Simulation summary

r2SCAN with HSE06 band edges predicts that the H interstitial in Ge3Mg2O8 [C2/m, no. 12] (remark: further charges may be stable) has a unpaired electrons (charge +1) of 0.00 and a unpaired electrons (charge 0) of 1.
r2SCAN with HSE06 band edges predicts that F at the O position in O2Ti-II (remark: further charges may be stable) has a unpaired electrons (charge +1) of 0.00 and a unpaired electrons (charge 0) of 1.
r2SCAN with HSE06 band edges gives La on Ti's site in rhombohedral BaTiO3 [R3m] (remark: further charges may be stable) a unpaired electrons (charge 0) of 1 and a unpaired electrons (charge -1) of 0.00.
r2SCAN with HSE06 band edges predicts that a Li self-interstitial in Li4O5U [I4/m, no. 87] has a unpaired electrons (charge +1) of 0.00 and a unpaired electrons (charge 0) of 1.